When Zr2Ta2CN3 (Imm2) is calculated with DFT-HSE06 (remark: doubtful: it includes the strain energy of another functional's geometry), the E_form is -0.98 eV atom⁻¹.
When Co4Pd3Ni2 (C2/m) is calculated with PET-OMat-S (machine-learned potential), the E_form is 0.04 eV atom⁻¹.